Task: estimate the WC result for the neutral V_Zr defect (site 2 of 2) in ordered ZrGe0.5Si0.5O4 (I-4) (24-atom cell, from the pure elements) (remark: doubtful: it includes the strain energy of another functional's geometry).
Answer: energy of formation 16.81 eV

Q: What does PET-MAD-S 1.6 (machine-learned potential) give for the neutral C_i defect in B2 RuAl (32-atom cell, Ru-rich)?
A: The energy of formation is 1.32 eV.

Task: estimate the GGA-PBEsol result for a neutral Al vacancy (site 2 of 5) in GaAl5P3As3 (P3m1) (48-atom cell, from the pure elements) (remark: doubtful: it includes the strain energy of another functional's geometry).
Answer: energy of formation 4.60 eV

Task: estimate the rev-vdW-DF2 result for the neutral S_i defect in 2H-WS2 (P6_3/mmc) (24-atom cell, W-rich).
Answer: energy of formation 4.27 eV

Q: What does GGA-PBE give for the neutral V_Si defect in ordered Sn0.5Si0.5O2 (P-42_1m) (24-atom cell, from the pure elements) (remark: doubtful: it includes the strain energy of another functional's geometry)?
A: The energy of formation is 12.77 eV.

Q: What does GGA-PBE give for the neutral Cr_P defect (next to 1 Nb, 8 P and 5 W) in Cr1 Nb1 P2 W2 (P4mm) (24-atom cell, from the pure elements)?
A: The energy of formation is 1.88 eV.

Task: estimate the LDA result for the neutral Zr_Mo defect in Mo1 S4 Zr1 (P-6m2) (24-atom cell, from the pure elements) (remark: doubtful: it includes the strain energy of another functional's geometry).
Answer: energy of formation -1.41 eV

Q: What does GGA-PBEsol give for the neutral V_S defect (next to 2 Mo and 1 Re) in Mo1 Re1 S2 Te2 (Imm2) (24-atom cell, from the pure elements)?
A: The energy of formation is 3.89 eV.